Calculated properties

| crystal | case | functional | remark | result |
|---|---|---|---|---|
| Ga3≡N• dangling bond near the Si3N4/polar GaN interfaces | 0.9 Å into the GaN from interface 2, the N face, (000-1), of GaN against Si3N4, total charge +1, reaction: N-H + H on an anion → bare N + H2 | r2SCAN | one path at one site in one model; an end point may not be fully relaxed; the path dips below its start; not checked against measurements | initial-state energy relative to an isolated neutral dangling bond, gas-phase H2 and a hole at the valence-band maximum of GaN -3.43 eV |
| Ga3≡N• dangling bond near the Al2O3/GaN(0001) interface | 1.1 Å into the GaN from interface 2, the N face, (000-1), of GaN against Al2O3, total charge +1, reaction: among the atoms of N-H + H on an anion, a step that breaks N-H, Al-O, Al-O, Al-O and O-H and forms N-H, Al-O, O-Al, Al-O and O-H | HISS | one path at one site in one model; not checked against measurements | initial-state energy relative to an isolated neutral dangling bond, gas-phase H2 and a hole at the valence-band maximum of GaN -3.98 eV; ΔE of the final state (reference: dangling bond alone at q = 0, free H2, one hole at the GaN VBM) -4.25 eV |